DFT results

We ran r²SCAN on B on As's site in InAl3As4 [P-43m] (an ordered alloy) (remark: this charge state isn't settled) and found that its distance from the B atom to its nearest neighbour, Al (charge 0) is 2.17 Å and its displacement of the B atom from the lattice site (charge 0) is 0.08 Å.